compound	symmetry	system	expt.	theory	remark	result
Cu₂Nb(112̄0) slab	P6/mmm, no. 191	4.2 Å film	-	optB86b-vdW	-	work function φ 4.8 eV
AlZn₂Ba(112̄0) slab	R3m, no. 160	8.7 Å film	-	GGA-PBEsol	doubtful	D(E) averaged from about 0.2 eV below to about 0.2 eV above E_F 0.519 states/eV per atom
GaZr₂C(112̄0) slab	R3̄m, no. 166	8.2 Å film	-	GGA-PBEsol	-	work function φ 3.2 eV
Zr₂Hf₂S₃O₃	Cm, no. 8	-	-	MACE-MPA-0 (machine-learned potential)	-	enthalpy of formation -2.3 eV atom⁻¹
ZnMg₂As₂	P3m1, no. 156	-	-	MS0	-	theoretical largest eigenvalue gap in the neighborhood of the Fermi level 0.705 eV; theoretical energy of the lowest unoccupied state relative to the highest occupied state 0.705 eV
hexagonal boron nitride	-	two-dimensional (2D) nanosheet, 3 layers	BN (cubic, F-43m): electron affinity = -0.3 eV	r²SCAN	-	electron affinity (EA) 1.2 eV
rock-salt lead(II) telluride	Fm3̄m, no. 225	W at the Pb position, 1 in 16	-	GGA-PBEsol	-	substitutional energy 4.1 eV
Ni₃Sb₂As₂(010) slab	P2₁/c, no. 14	15.9 Å film	-	GGA-PBEsol	-	D(E) averaged from about 0.2 eV below to about 0.2 eV above E_F 0.560 states/eV per atom
Pd₃Na₂O₄	Immm, no. 71	-	-	r²SCAN	-	theoretical largest eigenvalue gap in the neighborhood of the Fermi level 0.583 eV; theoretical energy of the lowest unoccupied state relative to the highest occupied state 0.583 eV
Ti₃HfSc₆N₈	Cm, no. 8	-	-	HSE	-	theoretical bandgap energy 0.0 eV
ScCaSe₂	P4/nmm, no. 129	-	-	DFT-LDA	-	D(E) averaged from about 0.2 eV below to about 0.2 eV above E_F 0.373 states/eV per atom
monoclinic sodium hexafluorovanadate(III)	-	Zr at the vanadium position, 1 in 4	-	r2SCAN+D3(BJ)	-	substitutional energy -2.2 eV